DFT results

Compound & System & Functional & Remark & Reaction energy of ligand uptake [eV] \\
\hline
fluorinated α-Al$_{2}$O$_{3}$(0001) with 15.3 F/nm² & reaction Al(CH3COO)2* + F* + CH3COOH(g) → Al(CH3COO)3* + HF(g) at a top Al atom (originally bonded to 3 O and 3 F), 1.37 nm² surface cell & rev-vdW-DF2//r2SCAN+rVV10 & not checked against measurements & -0.06 \\
α-AlF$_{3}$(01$\bar{1}$2) at its sixfold-coordinated site & reaction Al* + F* + SiI4(g) → AlI* + SiFI3(g) at a top Al atom (originally bonded to 6 F), 1.92 nm² surface cell & r2SCAN+rVV10 & not checked against measurements & -0.06 \\
Y$_{2}$O$_{3}$(111) (bixbyite, Ia-3, fluorinated surface, 3.1 F/nm²) & reaction Y* + F* + HI(g) → YI* + HF(g) at a top Y atom (originally bonded to 3 O and 3 F), 1.94 nm² surface cell & RPBE//r2SCAN+rVV10 & not checked against measurements; a state may be metastable & 0.37 \\
fluorinated monoclinic ZrO$_{2}$($\bar{1}$11) surface at a F coverage of 18.0 nm⁻² & reaction Zr(dmae)* + F* + Hdmae(g) → Zr(dmae)2* + HF(g) (dmae = 2-dimethylaminoethoxide) at a top Zr atom (originally bonded to 6 F; already out on the surface, 6.4 Å from its lattice site), after surface restructuring, in a cell of 1.33 nm² & HSE06-D3(BJ)//r2SCAN+rVV10 & not checked against measurements; includes a rearrangement of the surface; the surface has many rebuilt forms, and lower ones may exist; the surface is metastable, as it has a lower form & -0.78 \\
(10$\bar{1}$4) surface of NiCl$_{2}$ with one extra NiCl$_{2}$ unit & reaction Ni(PEt3)* + PEt3(g) → Ni(PEt3)2* at the added Ni atom (originally bonded to 4 Cl), 1.44 nm² surface cell & rev-vdW-DF2//r2SCAN+rVV10 & not checked against measurements; another spin state is close in energy & -1.91 \\
β-phase ZrF$_{4}$(100) with a single added ZrF$_{4}$ unit & reaction Zr(CH3COO)2* + F* + CH3COOH(g) → Zr(CH3COO)3* + HF(g) at the added Zr atom (originally bonded to 6 F), 1.54 nm² surface cell & ωB97M-V//r2SCAN+rVV10 & not checked against measurements; crowded by its periodic images & -0.55 \\